Computed values

PtNi3Ge2 (P4mm); r2SCAN; ΔH$_{f}$: -0.30 eV per atom
LaSc2Cu (P4mm); WC; cell volume per atom: 23.0 A^3/atom
Ti$_{3}$Mo$_{3}$PtAl (R3, no. 146); PBEsol; resistivity ρ at 300 K: 132.8 μΩ·cm
Ga$_{4}$AlPSb$_{4}$ (R3m, no. 160); mBEEF; cell volume per atom: 27.2 A^3/atom
NiB$_{4}$ (R$\bar{3}$m, no. 166), (0001) biaxial strain, ε = +1%; HSE06; calculated VBM–CBM gap: 0.00 eV
TlIn$_{3}$H$_{4}$O$_{4}$ (P1, no. 1); HISS; calculated minimum direct band gap: 1.717 eV
SrCaSc$_{2}$P$_{2}$O$_{2}$ (Pm, no. 6); r²SCAN+rVV10; calculated minimum direct band gap: 1.906 eV
CaMgZn$_{2}$In (I$\bar{4}$m2, no. 119), in the CaMgZn$_{2}$Al lattice; SG4 (remark: without LO-TO splitting); highest optical phonon frequency at Γ: 266 cm⁻¹
BaCdGaGe$_{2}$ (I$\bar{4}$m2, no. 119); rev-vdW-DF2; calculated VBM–CBM gap: 0.00 eV
La$_{2}$PTe (R$\bar{3}$m, no. 166); SG4; ΔH$_{f}$: -1.66 eV per atom
Ti$_{2}$ZnN (C2/m, no. 12); HISS; density of electronic states g(E) within roughly 0.4 eV on either side of the Fermi level: 0.357 states/eV per atom
GeSi6C (R3m), +2.4% uniaxial strain along [1-100], other dimensions held; HSEsol; total energy per atom referenced to zero strain: 6.121 meV per atom; uniaxial stress (+ tensile, − compressive): 4.528 GPa
RuCuGaAl (F$\bar{4}$3m, no. 216); MACE-MPA-0 (machine-learned potential); B$_{0}$: 174 GPa
BaRh$_{2}$Cu (R$\bar{3}$m, no. 166); PET-OMAD-S (machine-learned potential) (remark: without LO-TO splitting); highest optical phonon frequency at Γ: 237 cm⁻¹
CsLi2Sb (Amm2); HSE06; calculated VBM–CBM gap: 1.25 eV
TaSiGe (P4/nmm, no. 129); LDA; cell volume per atom: 15.5 A^3/atom